Formula  Symmetry  System  Method  Remark  Migration barrier at -2% biaxial strain in the (001) plane in the most favourable orientation [eV]
BN  F-43m  Co migration by the interstitial mechanism, path: the lowest for long-range travel, charge +1  r2SCAN  a rival form or path lies close; it may have changed its form; not checked against measurements  1.568